Calculated properties

r2SCAN+rVV10 run on Ruddlesden–Popper (RP) compound Ba5Zr4O13, stress-free, space group Ccce (remark: not checked against measurements; its symmetry isn't settled) finished: Zr effective coordination number = 6, maximum Zr displacement from the ideal position = 0.05 Å, maximum O displacement from the ideal position = 0.05 Å
DD-PBE0 on HSE06 geometries run on HZO (Pc), tungsten replacing hafnium paired with silicon replacing hafnium (W(Hf)–Si(Hf)), polar orthorhombic phase, Hf and Zr in alternate (001) planes, charge -1, spin 3/2, about C1 symmetry, nucleus: Zr with 7 O at 2.05 to 2.28 Å, 3.42 Å from the atom with the most spin (remark: hardly checked against measurements for such a metal; the isotropic part lacks core polarization) finished: b(⁹¹Zr) (axial hf coupling, A∥ = a + 2b) = -0.29 MHz
DFT-HSE06 run on o-hafnium oxide (Pca2_1), magnesium replacing hafnium (Mg(Hf)), N↑ − N↓ equivalent to 1 μB at q = -1 and 0 μB at q = -2 (remark: one charge is never the lowest (negative U); such energies were too low in their lab check) finished: vertical emission energy for radiative electron capture at charge state -1 = 3.54 eV, vertical excitation energy from the VBM to the defect level, initial charge state -1 = 2.55 eV
r2SCAN-D4/SMD//B3LYP-D4 run on Si–N bond-breaking reaction between OH⁻ and a cluster mimicking silicon nitride (SiF3-NHSiF3) under aqueous conditions, 3 additional explicit water molecules, 1 M etchant, associative mechanism (remark: this method missed its lab check; in ωB97M-V/SMD it lies below a neighboring minimum, so is no barrier from that side) finished: Gibbs free energy of TS2 (Si–O bond formation) relative to the separated reactants at 25 °C = -61.2 kJ mol⁻¹
HSE06 ΔSCF on r2SCAN+rVV10 geometries run on hydroxylated monoclinic ZrO2 (-111) facet with 4.5 μ-OH groups per nm², O atom (bonded to C; accepting an H bond from O) of intact adsorbed RuCpEt(CO)2, 0.75 nm⁻² coverage (remark: its lab check passed, but had no case like this) finished: O 1s core-level binding energy (CLBE, from the surface's pre-adsorption vacuum level, aligned to one measured peak) = 538.55 eV, O 1s binding energy shift relative to the substrate peak = 3.92 eV
RPBE at r2SCAN's lattice run on cubic Y2O3 (Ia-3), Al on Y's site next to N on O's site, charge +4, C1 symmetry finished: interatomic distance d_N–O from the defect N, averaged over 2 adjacent O atoms = 1.366 Å, interatomic distance d_Al–O from the defect Al, averaged over 3 adjacent O atoms = 1.759 Å
CCSD(T)//ωB97X-D3(BJ) run on gas-phase dissociative ionization e⁻ + TiCl(NMe2) → TiCl + NMe2⁺ (rearranged) + 2 e⁻ (remark: not checked against measurements) finished: thermochemical threshold at 0 K = 9.56 eV
harmonic transition-state theory on RPBE//rev-vdW-DF2 run on the reaction Ni(iPr-dad)2* → Ni(CH3CH(CH3)NCHCHNC(CH3)CH3)(iPr-dad)* + H* on Ni(111), iPr-dad: 1,4-diisopropyl-1,4-diazabutadiene (remark: the barrier may be far too high, as the path may not begin at the reactant's lowest pose) finished: log10 of the reaction probability per incident gas molecule at 300 °C = -24.8
DFT-HSE06 run on 4H-silicon carbide, technetium replacing silicon (Tc(Si)), 4H polytype, charge 0, spin 1/2, on the quasi-cubic site of Si, about C1 symmetry, nucleus: Si with 4 C at 1.87 to 1.89 Å, 3.1 Å from the atom with the most spin (remark: the isotropic part lacks core polarization) finished: ²⁹Si principal hyperfine coupling constant (smallest in magnitude) = -15.6 MHz, intermediate-magnitude principal value of the ²⁹Si hyperfine tensor = -16.1 MHz, largest-magnitude principal value of the ²⁹Si hyperfine tensor = -21.4 MHz
LDA on r2SCAN+rVV10 geometries run on a free-standing (-111) film of 6 cation layers cut from monoclinic (P21/c) ZrO2, bare, doped with 1 Be for Zr and 1 O vacancy per 44 Å² cell, dopants in the second cation layer (remark: not checked against measurements; includes a lasting rearrangement of the host; includes a move of the O vacancy to the surface) finished: incorporation energy per Be dopant from wurtzite BeO, with monoclinic ZrO2 as by-product = 2.335 eV per Be, dopant-induced shift in the vacuum-level step ΔE_vac (dopant side minus far side) = -0.23 eV
rev-vdW-DF2 run on adsorbed SiHCl2 on the silicon-terminated (10-12) surface of TaSi2 already bearing 3.9 N(CH3)2 per square nanometer, surface cell area 1.53 nm² (remark: the layer rearranges into a higher form than its reference, and a lower one may exist) finished: minimum adsorbate–surface Si–Ta distance = 2.62 Å, nearest-neighbor distance from adsorbate Si to surface Si = 2.89 Å, r_max(Cl–Si), adsorbate-internal bonds = 2.17 Å, intramolecular Si–H bond length of the adsorbed species = 1.50 Å
DFT-r2SCAN run on RhSi (Pnma), Br migration by the interstitial mechanism, at rest Br takes a site of Si and pushes that atom out (remark: not checked against measurements; the lowest interstitial has a host atom off its site, which may take a high barrier to reach; the small cell strains the interstitial, raising its energy; the small cell strains the saddle, raising its energy; a lower path may have been missed) finished: migration energy for three-dimensional diffusion excluding zero-point energy = 2.38 eV, ZPE-corrected migration barrier for 3D diffusion = 2.38 eV